Calculated properties

Task: estimate the RPBE on r2SCAN geometries result for amorphous TaB₂ with one Ta atom replaced by Be (averaged over the different sites) (remark: not checked against measurements; a learned potential made the glass; some hops differ from the host atom's; only 2 sites gave a value; sites were chosen for an easy hop of the host's atom).
Answer: energy gained on bringing a Ta vacancy from far away to a neighbouring site -0.21 eV

Q: What does PBEsol on r2SCAN geometries give for amorphous Ta₄N₅ with one Ta atom replaced by Be (averaged over the different sites) (remark: not checked against measurements; a learned potential made the glass; some hops differ from the host atom's; only 1 site gave a value; sites were chosen for an easy hop of the host's atom)?
A: The energy gained on bringing a Ta vacancy from far away to a neighbouring site is 0.15 eV.

Task: estimate the PBEsol on r2SCAN geometries result for amorphous TaC with one Ta atom replaced by Bi (averaged over the different sites) (remark: not checked against measurements; a learned potential made the glass; some hops don't start from their lowest state; some hops differ from the host atom's; sites were chosen for an easy hop of the host's atom).
Answer: energy gained on bringing a Ta vacancy from far away to a neighbouring site 0.97 eV

Task: estimate the PBEsol on r2SCAN geometries result for amorphous Ta₂N with one Ta atom replaced by Ir (averaged over the different sites) (remark: not checked against measurements; a learned potential made the glass; some hops don't start from their lowest state; only 1 site gave a value; sites were chosen for an easy hop of the host's atom).
Answer: energy gained on bringing a Ta vacancy from far away to a neighbouring site 0.79 eV